Computed values

dielectric-dependent range-separated hybrid r2SCAN run on substitutional Cl at one S site next to a vacant S site in the same S plane of freestanding single-layer 2H-MoS2 finished: most stable charge with Fermi level in mid gap = 0.00 e, highest stable charge = 1 e, lowest stable charge = -1 e
HSE06 run on substitutional defect Br_S in an unsupported 2H-WS2 sheet one monolayer thick (remark: a further charge may be stable) finished: most stable charge with Fermi level in mid gap = 1 e, highest stable charge = 1 e, lowest stable charge = 0.00 e
rev-vdW-DF2 run on pair of substitutional N atoms on adjacent top and bottom Se sites in freestanding monolayer 2H-WSe2 finished: most stable charge with Fermi level in mid gap = 0.00 e